Calculated properties

1. Ta₂TiScB₈ in Pmmm: r2SCAN bulk modulus 275 GPa